Computed values

We ran r2SCAN meta-GGA on rhombohedral Sr3V2S8 (R-3m, #166) and found that its enthalpy of formation is -1.6 eV atom⁻¹.
When tetragonal Fe2CoPt (I4/mmm, #139) is calculated with r2SCAN meta-GGA, the enthalpy of formation is -0.2 eV atom⁻¹.
When monoclinic C12H6Br2Cu2FeN8 (C2/c, #15) is calculated with r²SCAN+rVV10, the enthalpy of formation is 0.1 eV atom⁻¹.
We ran r2SCAN meta-GGA on orthorhombic Mg3Pd5 (Pbam, #55) and found that its enthalpy of formation is -0.6 eV atom⁻¹.
When monoclinic Cu2PtO5 (C2/c, #15) is calculated with r²SCAN+U, the enthalpy of formation is -0.6 eV atom⁻¹.
When cubic Rb2KCrH6 (Fm-3m, #225) is calculated with r2SCAN meta-GGA, the enthalpy of formation is -0.3 eV atom⁻¹.
When La2Pd4AuSi3 (P-4m2) is calculated with r2SCAN meta-GGA, the enthalpy of formation is -0.8 eV atom⁻¹.
When cubic Cu3ZnCr4O12 (Im-3, #204) is calculated with r²SCAN+U, the enthalpy of formation is -1.5 eV atom⁻¹.
We ran r²SCAN+U on orthorhombic Rb2CuMgF6 (Pmmm, #47) and found that its enthalpy of formation is -3.0 eV atom⁻¹.
We ran r2SCAN meta-GGA on monoclinic Zr2(AsO4)2(SO4) (Cc, #9) and found that its enthalpy of formation is -2.2 eV atom⁻¹.
We ran r2SCAN meta-GGA on cubic K2CaAtO6 (Fm-3m, #225) and found that its enthalpy of formation is -1.3 eV atom⁻¹.
When TiW4B6 (Cmmm) is calculated with r2SCAN meta-GGA, the enthalpy of formation is -0.6 eV atom⁻¹.
When cubic Nb3Mo5 (Im-3m, #229) is calculated with r2SCAN meta-GGA, the enthalpy of formation is -0.1 eV atom⁻¹.
When monoclinic Y2HfO5 (P2_1/c, #14) is calculated with r2SCAN meta-GGA, the enthalpy of formation is -3.8 eV atom⁻¹.
When rhombohedral Sc3MgRu4 (R-3m, #166) is calculated with r2SCAN meta-GGA, the enthalpy of formation is -0.4 eV atom⁻¹.
We ran r2SCAN meta-GGA on LaMg6Ag2 (P4/mmm) and found that its enthalpy of formation is -0.1 eV atom⁻¹.
We ran r2SCAN meta-GGA on orthorhombic Sc2Ni3B6 (Cmmm, #65) and found that its enthalpy of formation is -0.6 eV atom⁻¹.
We ran r2SCAN meta-GGA on tetragonal Zr5TiRu4 (P4/mmm, #123) and found that its enthalpy of formation is -0.6 eV atom⁻¹.
We ran r2SCAN meta-GGA on hexagonal SrSnGe (P6_3/mmc, #194) and found that its enthalpy of formation is -0.5 eV atom⁻¹.
When rhombohedral PaCmO4 (R-3m, #166) is calculated with r2SCAN meta-GGA, the enthalpy of formation is -3.9 eV atom⁻¹.
When monoclinic Sr5Si4 (C2/m, #12) is calculated with r2SCAN meta-GGA, the enthalpy of formation is -0.5 eV atom⁻¹.
When monoclinic MgNiAl3 (P2_1/m, #11) is calculated with r2SCAN meta-GGA, the enthalpy of formation is -0.3 eV atom⁻¹.
We ran r2SCAN meta-GGA on tetragonal La2CoInSn (P4/mmm, #123) and found that its enthalpy of formation is -0.5 eV atom⁻¹.
When trigonal La3GeS2 (P-3m1, #164) is calculated with r²SCAN+rVV10, the enthalpy of formation is -2.0 eV atom⁻¹.